diindium pentatelluride (I4/m), +1.5% uniaxial strain along [001] by CHGNet 0.3.0 (machine-learned potential) -> energy relative to the unstrained structure 0.226 meV per atom, σ_uniaxial (tensile > 0) 0.140 GPa